Formula	Space group	System	Functional	Remark	Result
bare Ru(0001) versus 4H-SiC(0001), with one OH on each top Si atom	-	initial uptake of tricarbonyl(trimethylenemethane)ruthenium with no inhibitor, precursor at 10 Pa	transition-state theory on rev-vdW-DF2//r2SCAN+rVV10 (no better than guessing on published processes)	this method missed its lab check on sticking probabilities; first steps on ideal surfaces, not a film's selectivity; this approach missed its lab check on selectivity; uptake on Ru(0001) may be too high; uptake on hydroxylated SiC may be too high	decimal log of the ratio of uptake rates on Ru(0001) and on OH-terminated SiC at 150 °C 22.6; decimal log of the ratio of uptake rates on Ru(0001) and on OH-terminated SiC at 250 °C 19.0; decimal log of the ratio of uptake rates on Ru(0001) and on OH-terminated SiC at 350 °C 16.5
contact between hcp Ru(0001) (bottom) and fcc Ir(111) (top)	-	listed from the bottom up, strained by up to 0.3%, each crystal's close-packed rows turned from the last one's by 22°	PBEsol + SOC + Landauer transport	the same calculation in r2SCAN missed its lab check; an idealized interface	specific resistance (resistance × area) 0.687 fΩ m²; mean electron reflectivity seen from the lower Ru 51.8 %; mean probability of electron backscattering into the upper Ir for incidence from that side 56.7 %; G/A (Landauer) 0.7897 ×10¹⁵ S/m²
ClF3 on F-terminated wurtzite ZnO(10-10), 11.9 F per nm²	-	coverage 0.75 per nm², reacted: split into F2Cl (on O and Zn) and F (on Zn), 1 Cl-F bond opened	ωB97M-V//r2SCAN+rVV10	not checked against measurements; the surface is metastable, as it has a lower form; other products may be lower	reactive chemisorption energy, gas-phase reference (negative = exothermic) -1.54 eV
the gas-phase dissociation PtBr(CO)2 → PtBr(CO) + CO	-	-	CCSD(T)//ωB97X-D3(BJ)	not checked against measurements	ΔE_diss(0 K) 1.01 eV
the reaction WF6(g) + 3/2 SiH2I2(g) → W(s) + 3/2 SiF4(g) + 3 HI(g)	-	-	r2SCAN+rVV10//rev-vdW-DF2	this method missed its lab check, putting depositions too far uphill	reaction energy without zero-point or thermal corrections -3.27 eV; Gibbs free energy change at 200 °C for gaseous reactants and products each at 1 bar -4.49 eV; Gibbs free energy change at 300 °C for gaseous reactants and products each at 1 bar -4.72 eV; Gibbs free energy change at 400 °C for gaseous reactants and products each at 1 bar -4.95 eV
bare Ru(0001)	-	reaction Ru(tmm)(CO)3 → C7H5O3Ru* + H* (by C-H scission; Ru(tmm)(CO)3 = tricarbonyl(trimethylenemethane)ruthenium) at a full inhibitor layer of acetic acid (bound by AcOH → C2H3O2* + ½ H2; 7.6 per nm²), less one molecule per cell,, 1.57 nm² cell	r2SCAN+rVV10	-	interatomic distance between the reacting carbon and hydrogen atoms at the transition state 1.56 Å; interatomic distance between the reacting hydrogen and ruthenium atoms at the transition state 1.62 Å; interatomic distance between the reacting carbon and ruthenium atoms at the transition state 2.08 Å
amorphous InGaZnO_x (In/Ga/Zn molar ratio 2/3/1)	-	Zn atom (neighbours O at 1.91, 1.96, 2.03 and 2.07 Å; nearest metal Ga at 2.98 Å), defect-free, quenched sample 1	LAK ΔSCF on r2SCAN geometries	not checked against measurements; a learned potential made the glass	Zn 2p core-level binding energy shift relative to the Zn average in the defect-free film 0.42 eV
amorphous Ga-Zn oxide (Ga:Zn = 5:1)	-	Ga atom (bonded to 5 O at 1.87 to 2.16 Å), defect-free, quenched sample 1	r2SCAN with semicore states	such values missed their lab check; a learned potential made the glass	⁷¹Ga quadrupole coupling constant (C_Q) 17.1 MHz
the reaction BHOH* → BOH* + H* on Mo(111)	-	-	r2SCAN+rVV10//rev-vdW-DF2	not checked against measurements	reaction energy for separately adsorbed reactants and products -0.07 eV
gallium nitride (GaN)	-	S dopant on a N site (SN), charge +1, no free-carrier scattering, 1e20 defects/cm³, averaged over directions	HSE06 (partly with r2SCAN force constants) + T-matrix and Boltzmann transport	the same calculation in r2SCAN missed its lab check on dopants that give free carriers; the defect's scattering is probably a little low	loss of lattice thermal conductivity (LTC) at 300 K 32 %; additional thermal resistivity at 300 K 2.0 m K/kW
the fcc Cu(111) / Ta-terminated CuAl2-type Ta2Si(110) junction	-	listed from the bottom up, matched at 4:1 surface cells, strained by up to 0.2%, each crystal's close-packed rows turned from the last one's by 29°	PBEsol	the same calculation in r2SCAN missed its lab check; an idealized interface; a lower structure may exist	W_a for Ta2Si over Cu 2.96 J/m^2
antipolar orthorhombic (Pbca) ZrO2 with Ti on 37.5% of the cation sites	-	stress-free, one quasi-random Zr20Ti12O64 cell	r2SCAN	not checked against measurements	energy difference from the monoclinic phase, E − E_monoclinic 85.1 meV per formula unit
amorphous In-Ga-Zn oxide (In:Ga:Zn = 10:1:1)	-	O atom (bonded to 2 In and 1 Zn; 2.80 Å from the defect) at an O vacancy holding one H (charge +1; as H on metal; the missing O was bonded to 3 In; nearest metals In at 2.1 Å, In at 2.3 Å, In at 2.4 Å, In at 2.9 Å and Zn at 3.2 Å)	r2SCAN	such values missed their lab check; a learned potential made the glass	electric quadrupole coupling constant C_Q of the O-17 nucleus 4.57 MHz; electric field gradient asymmetry parameter 0.48
hydroxylated monoclinic HfO2(-111), with 2.3 terminal OH and 2.3 bridging OH per nm²	-	reaction O-H* + HfBr4 → O-HfBr3* + HBr (first ligand exchange), 1.31 nm² cell	ωB97M-V//r2SCAN+rVV10	r2SCAN+rVV10 missed its lab check on barriers; a lower path may exist; other bonds change too	activation barrier from the adsorbed state 0.90 eV; energy of the transition state above the separated reactants -2.17 eV; reverse reaction barrier measured from an intermediate 1.19 eV; overall kinetic barrier for reaction and desorption (largest cumulative climb between any state and a later one) 1.27 eV
rhodium (Rh)	No. 225	randomly located oxygen interstitial defects (O_i), 5.8 per 100 lattice sites, atoms at rest, averaged over directions	LDA + Kubo-Greenwood on PBEsol geometries	not checked against measurements	residual (zero-temperature) resistivity 22.1 μΩ-cm; ρ_res/c (c = defect concentration) 3.8 μΩ cm per % of sites
the reaction cyclo[CH2CH2CHCHCH]* → CpH* + H* on Si-terminated HfSi(210) (axes b < c < a)	-	-	harmonic transition-state theory on r2SCAN+rVV10//rev-vdW-DF2	the same calculation in rev-vdW-DF2 missed its lab check on barriers	log10 k_f(200 °C) in s⁻¹ 6.7; log10 k_f(300 °C) in s⁻¹ 7.8; log10 k_f(400 °C) in s⁻¹ 8.6; log₁₀(k_−1/s⁻¹), reverse step, per site with θ = 1 for each reacting adsorbate, T = 300 °C 7.7